Computed values

Task: estimate the rev-vdW-DF2//r2SCAN+rVV10 result for the removal of one surface atom as RuBr2(g) on initially bare Ru(0001), after adsorbing 15.9 Br per nm² (0.76 nm² cell) (remark: not checked against measurements; a rebuilt layer, which a real surface needn't reach; an upper bound).
Answer: ΔE$_{rem}$ (minimum over sites found, any ligands supplied by the surface) 2.92 eV

Task: estimate the rev-vdW-DF2 result for the dissociation of adsorbed SiBrI$_2$ into adsorbed SiBrI and adsorbed I on the Si-terminated (021) surface of C49-TiSi$_2$ (indexed with a < c < b) (remark: this method missed its lab check; the surface itself rearranges; an adsorbate has partly split; further bonds break past the saddle).
Answer: activation energy from the adsorbed reactant 0.15 eV

Q: What does DFT (r2SCAN) give for C-doped SiGe (F-43m, 7.3×10²⁰ cm⁻³, 3.12% of Si sites substituted) (non-SOC calculation, ordered alloy host at its undoped r2SCAN lattice constants, periodic neutral impurity array) (remark: not checked against measurements)?
A: The doping-induced valence band edge shift (aligned at the host cores) is -0.006 eV, the Bloch character retained by the valence band edge is 97 %, the carbon character of the valence band edge is 1.5 %, the CBM energy of the doped crystal relative to the pristine CBM, after alignment at the host cores is -0.011 eV, the unfolded spectral weight of the conduction band minimum is 93 % and the C share of the CB edge is 3.0 %.

Q: What does PBE0-D3(BJ)//ωB97X-D3(BJ) give for the gas-phase dissociative ionization e⁻ + GeMe3(SiH3) → GeMe3 + SiH3⁺ + 2 e⁻ (remark: not checked against measurements)?
A: The E$_{th}$ (thermochemical, 0 K) is 11.31 eV.

Q: What does a mean-field microkinetic model on optB88-vdW//rev-vdW-DF2 (worse than guessing on published processes) give for thermal ALD of NiSi2 on Si-terminated NiSi2(111) from NiCp(NO), then SiH3Cl (doses: 10 Pa for 2 s then 100 Pa for 10 s, with 5 s purges) (remark: this model missed its lab check; growth from the precursor alone may be false; the model has no sink for the precursor's carbon, so any that stays limits growth; some by-products' volatility is assumed; saturation is unsure, as dense layers rebuild the surface; no growth of NiSi2, with solid Si3N4 favoured; that may be false, as this functional puts deposition too far uphill)?
A: The net Ni growth per cycle at 100 °C is 0.00 atoms/nm² and the net Si growth per cycle at 100 °C is 0.00 atoms/nm².

Q: What does DFT (PBEsol) give for the band of the rock of SiH2 bonded to two Ge (one mode per cell) at the reacting site before the step Cl* + H* → HCl(g) (with both atoms from the first of two neighbouring top atoms that aren't dimerised (SiH-Cl and SiH-H); each site atom also has an outer H) on otherwise H-covered Ge(001)-2×1, with its top layer of Si (supercell cross-section 2.6 nm²) (remark: not checked against measurements)?
A: The IR intensity per cell with the field normal to the surface is 0.0 km/mol.

Task: estimate the r2SCAN+rVV10 result for wurtzite-type Al$_{0.75}$Sc$_{0.25}$N with boron substituted on 4.17% of the cation sites (0 GPa, one Al$_{34}$Sc$_{12}$B$_2$N$_{48}$ quasirandom supercell, spatially uniform +P to −P switching through P6_3/mmc).
Answer: P$_{sp}$ (half the switching charge along c) 117.2 μC/cm², average displacement of the anions with respect to the cations 1.069 Å and effective charge per anion over the polarization reversal path -3.01 e

Task: estimate the DFT (PBEsol) result for Mg_4/TiN(111)-Ti (clean surface, Ti-terminated) (most stable structure that is 3D or stands on the surface) (remark: the slab's magnetism may be an artefact).
Answer: minimum intra-cluster Mg-Mg bond length 3.01 Å, shortest bond length to surface Ti 2.82 Å, q$_B$(cluster) 1.55 e, μ$_{spin}$(cluster), Hirshfeld 0.1 Bohr magnetons and metal–support adhesion energy of the whole cluster, with the free cluster held in its adsorbed shape (positive if bound) 5.73 eV

Q: What does DFT-LDA give for titanium-doped tetragonal-phase HfO$_2$ (P42/nmc), doping level 6.25% of cation sites (coherent with the (111) plane of the polar phase at -3% biaxial strain, in its own most stable orientation, one SQS supercell (Hf$_{30}$Ti$_2$O$_{64}$)) (remark: the same calculation in r2SCAN+rVV10 missed its lab check; the tetragonal cell is distorted, and is tetragonal only on average)?
A: The energy referenced to the polar Pca21 film is -14.2 meV per formula unit.

Q: What does ωB97X-D3(BJ) give for gaseous Ca(O2CH)⁻ (singlet, anion of: (formato)calcium)?
A: The center–ligand internuclear distance R(Ca–O) is 2.394 Å and the angle subtended at Ca by two O atoms is 55 degrees.

Q: What does LAK on r2SCAN geometries give for crystalline SiGe (F-43m) containing 6.25 Ga_Si impurities per hundred Si sites (1.5×10²¹ cm⁻³) (non-SOC calculation, ordered alloy host at its undoped r2SCAN lattice constants, periodic neutral impurity array) (remark: not checked against measurements)?
A: The rigid-band Fermi energy measured downward from the valence band edge of the dopant-free host at matched hole density is 0.442 eV and the N(E$_F$) of the undoped host with rigid bands at the same hole concentration is 5.6e+21 per eV per cm³.

Task: estimate the DFT (r2SCAN) result for C at the Σ9 (114)[1-10] symmetric tilt grain boundary in bcc Mo (substituting on the most compressed Mo site, one solute atom per 0.84 nm²) (remark: this method missed its lab check; the solute relaxes over 1 Å off that site).
Answer: impurity segregation energy, bulk Mo interstitial site as zero (negative = exothermic segregation) -1.29 eV

Task: estimate the DD-RSH-CAM result for interstitial Mg in HfZrO4 (space group P21) (an ordered alloy) (remark: a lower state may be missing; this method missed its lab check).
Answer: ε(+2/+1) − E$_v$ 5.48 eV, E$_c$ − ε(+2/+1) 1.26 eV, ε(+1/0) − E$_v$ 5.75 eV and E$_c$ − ε(+1/0) 0.99 eV

Task: estimate the binary-encounter-Bethe (BEB) theory on Hartree-Fock orbitals with an ωB97M-V threshold result for gaseous Co(CO)(NO) (name: carbonyl(nitrosyl)cobalt) (remark: not checked against measurements; its ionization threshold is unsure; Hartree-Fock's electronic state may differ from DFT's; spin-contaminated).
Answer: total electron impact ionisation cross-section at 8 eV 0.0400 Å², total electron impact ionisation cross-section at 10 eV 0.222 Å², total electron impact ionisation cross-section at 12 eV 0.547 Å², total electron impact ionisation cross-section at 15 eV 1.01 Å², total electron impact ionisation cross-section at 20 eV 2.12 Å² and total electron impact ionisation cross-section at 30 eV 4.41 Å²

Q: What does hybrid DFT (HSE06) give for a single W-for-Se substitution in a freestanding 2H-WSe$_2$ monolayer strained in plane to ε$_{xx}$ = ε$_{yy}$ = −2%?
A: The stable charge state at midgap Fermi level is 0.00 e, the upper limit of the stable charge-state range is 1 e and the most negative stable charge state is -1 e.

Task: estimate the r2SCAN-D4//ωB97X-D3(BJ) result for the protonolysis reaction Pt(CH$_2$CHCH$_2$)$_2$(g) + HCOOH(g) → Pt(CH$_2$CHCH$_2$)(HCOO)(g) + CH$_3$CHCH$_2$(g) (remark: the same calculation in ωB97M-V missed its lab check on transition metals' reaction enthalpies).
Answer: enthalpy change from reactants to products at 298 K -7.4 kJ mol⁻¹

Q: What does HSE06 (relaxed in HSE06) give for H interstitial in amorphous InGaZnO$_4$ (cooling rate 3 K/ps) (S7 (168-atom structural model)) (remark: a learned potential made the glass; the activation energy is too high, to judge by measurements)?
A: The long-range E$_m$ from the lowest-energy site in the +1 charge state is 1.15 eV.

Q: What does CCSD(T)//ωB97X-D3(BJ) give for the gas-phase dissociative ionization e⁻ + GeH2(OMe) → GeH(OMe)⁺ + H + 2 e⁻ (remark: not checked against measurements)?
A: The E$_{th}$ (thermochemical, 0 K) is 10.57 eV.

Q: What does PBE0-D3(BJ)//ωB97X-D3(BJ) give for the product complex of the gas-phase silylation Ru(acac)2(CO)2 + Si2H6 → Ru(SiH3)(acac)(CO)2 + SiH3OC(CH3)(CHC(CH3)(O)) (singlet; acac: acetylacetonate) (remark: not checked against measurements)?
A: The enthalpy minus the summed enthalpies of the isolated reactants, all at 298 K is -65.8 kJ mol⁻¹.

Q: What does r2SCAN on r2SCAN+rVV10 geometries give for a surface Co atom (bonded to 7 Si, and to Si of the adsorbate; 0.4 Å below the adsorbate-free surface's top heavy atom) beside intact adsorbed SiH2(NEt2)2 on uncovered (111) face of CoSi$_2$ with a terminal silicon–cobalt–silicon trilayer (adsorption density 0.91 nm⁻²) (remark: partly dissociated, with a bond stretched by over 18%; at best metastable, as a reacted form is lower)?
A: The atoms-in-molecules (AIM) charge on Co in the ground state is -1.10 e and the Bader charge on core-ionised Co, counting the hole's positive charge is -0.83 e.

Task: estimate the HSE06 (relaxed in HSE06) result for fluorine incorporated in place of oxygen in an amorphous oxide of In, Ga and Zn in the atomic ratio 1:1:2 (O site with bonds to Ga (1.84, 1.88 Å) and Zn (1.97 Å) before defect formation, ε$_F$ at the CBM, μ = ½E(F$_2$) and ½E(O$_2$)) (remark: a learned potential made the glass; not checked against measurements; one site in one model).
Answer: ΔE$_f$ (charge -1) 0.99 eV

Q: What does DFT (r2SCAN) give for an Cu atom dissolved interstitially in amorphous TiO$_2$ (q = +1, midgap Fermi level, mean over the most stable site in each supercell) (remark: not checked against measurements; a learned potential made the glass)?
A: The formation energy with μ_Cu = E(bulk Cu) is -0.47 eV and the solution energy with a gas-phase Cu atom as reference is -4.37 eV.

Task: estimate the ωB97X-D3(BJ) result for gaseous TaS2 (name: tantalum disulfide).
Answer: center–ligand internuclear distance R(Ta–S) 2.134 Å and angle subtended at Ta by two S atoms 110 degrees

Q: What does ωB97M-V/SMD//B3LYP-D4 with 12 explicit outer waters give for the aqueous equilibrium [HfCl2(H2O)5]²⁺ + Cl⁻ ⇌ [HfCl3(H2O)5]⁺ (remark: this method missed its lab check; the method's mean absolute error on like measurements is 1.8 log units)?
A: The lg K for complex formation at 25 °C is -5.3 and the standard Gibbs energy of reaction (Δ$_r$G°) at 25 °C is 30.1 kJ mol⁻¹.

Task: estimate the ωB97M-V//r2SCAN+rVV10 result for SiH3(NMe2) adsorbed on dried amorphous SiO2, with strained, exposed Si and 1.4 free OH per nm² (0.69 intact molecules per nm²) (remark: the same calculation in r2SCAN+rVV10 missed its lab check; one small patch, and a learned potential made the glass; the surface is metastable, as it has a lower form; at best metastable, as a reacted form is lower in r2SCAN+rVV10).
Answer: adsorption energy (negative if bound) -1.83 eV

Q: What does r2SCAN+rVV10 give for the reaction GeH4(g) → GeH3* + H* (dissociative adsorption) at the two atoms of one dimer (bare Si and bare Si) on chlorine-passivated (2×1) reconstruction of the silicon (001) surface, outside the reaction site (periodic surface cell, 2.36 nm²) (remark: not checked against measurements)?
A: The adsorption energy before reaction (negative if bound) is -0.60 eV and the reaction energy relative to the separated reactants is -2.55 eV.

Q: What does rev-vdW-DF2 give for atomic carbon adsorbed on the Al–Sc-terminated (111) surface of Al$_3$Sc (1.1 C/nm², most stable site)?
A: The smallest of the three carbon vibration frequencies in the rigid-lattice approximation is 280 1/cm, the median of the three carbon vibration frequencies in the rigid-lattice approximation is 552 1/cm and the wavenumber ν̃ of the highest of three localised carbon vibrations in a static lattice is 553 1/cm.

Q: What does r2SCAN+rVV10//rev-vdW-DF2 give for cyclo[CH(CH2CH3)CH2CH2CH2CH2] adsorbed on Al/Ni-terminated NiAl(110) (remark: the same calculation in rev-vdW-DF2 missed its lab check)?
A: The adsorption energy E$_{ads}$ (negative = bound) is -0.58 eV and the reaction energy of formation from gaseous CH$_4$ and gaseous H$_2$ is 4.69 eV.

Q: What does DFT (r2SCAN) give for the P42/mnm phase of SnO$_2$ containing 1.1×10²¹ antimony atoms per cm³ in place of 4.17% of its tin atoms (regularly spaced neutral dopants, constrained to the pristine r2SCAN cell) (remark: the same calculation in HSE06 missed its lab check)?
A: The change in the electron optical mass on including SOC (rigid bands of the undoped host filled with as many electrons) is 0.0 %.

Q: What does HSE06 on r2SCAN geometries give for slip by 1/3[1-100] on (0001) in GaN (space group P63mc) (in the glide set, under 2% compressive biaxial strain in the plane) (remark: not checked against measurements)?
A: The unstable SFE with out-of-plane relaxation only is 2153 mJ/m² and the GSFE at full slip (normal relaxation only) is 60.5 mJ/m².

Task: estimate the HSE06 on r2SCAN+rVV10 geometries result for HfO$_2$:(Y,Nb) in the polar Pca2₁ phase, on 6.25% and 6.25% of cation sites respectively ((001) film, -2% epitaxial strain, one Hf$_{28}$Y$_2$Nb$_2$O$_{64}$ SQS supercell) (remark: not checked against measurements).
Answer: calculated band gap (counting any defect levels) 4.7 eV

Task: estimate the BEEF-vdW on rev-vdW-DF2 geometries result for an ordered monolayer of the thiol C11H24S (R-SH → RS* + ½ H2, R = undecyl) on pristine (0001) facet of Co (remark: not checked against measurements; a small difference, which magnifies errors).
Answer: incremental reaction energy per added molecule (3.81 → 4.76 nm⁻², negative if exothermic) -1.7 eV and incremental reaction energy per added molecule (4.76 → 5.44 nm⁻², negative if exothermic) -1.9 eV